Simulation summary

At the DFT-r2SCAN level, the (0001) RhPt₂Al₄ surface (space group R3̄m) (d_slab = 13.7 Å) shows an average nearest-neighbor distance of 2.541 Å, a geometric slab thickness excluding atomic radii of 11.90 Å and a minimum interatomic distance of 2.515 Å. At the DFT-r2SCAN level, the (112̄0) CoNiCu₃ surface (space group R3m) (d_slab = 7.4 Å) shows an average nearest-neighbor distance of 2.402 Å, a geometric slab thickness excluding atomic radii of 6.163 Å and a minimum interatomic distance of 2.322 Å. At the DFT-PBEsol level, the (112̄0) ordered Cs₀.₅Na₂.₅Bi surface (space group P3m1) (d_slab = 8.2 Å) shows an average nearest-neighbor distance of 3.214 Å, a geometric slab thickness excluding atomic radii of 7.355 Å and a minimum interatomic distance of 3.055 Å. At the rVV10 level, a nanosheet of MnS₂ (space group P3̄m1) (1L) shows an average nearest-neighbor distance of 2.352 Å, a thickness d from the bottommost to the topmost atom of 2.677 Å and a lattice parameter along the a axis of 3.350 Å. According to DFT-r2SCAN, the (10-10) surface of Ti2Pt3Cu3 (space group R32) (10.1 Å film) has an average nearest-neighbor distance of 2.520 Å, a geometric slab thickness excluding atomic radii of 8.710 Å and a minimum interatomic distance of 2.468 Å. At the DFT-r2SCAN level, the (100) Ru₃Al₂B₂ surface (space group Cmmm) (d_slab = 4.5 Å) shows an average nearest-neighbor distance of 2.198 Å, a geometric slab thickness excluding atomic radii of 3.180 Å and a minimum interatomic distance of 1.894 Å. According to DFT-PBEsol, the (112̄0) Pb₂O₃ surface (space group R3̄) (d_slab = 11.5 Å) has an average nearest-neighbor distance of 2.185 Å, a geometric slab thickness excluding atomic radii of 10.41 Å and a minimum interatomic distance of 2.117 Å. At the DFT-PBEsol level, a (010) thin film of K₂NaGaAs₂ (approximately 7 Å thick, with Rb on the outermost K sites) shows an average nearest-neighbor distance of 2.870 Å, a thickness d from the bottommost to the topmost atom of 5.348 Å and a substituent–host NN distance in the slab of 3.318 Å.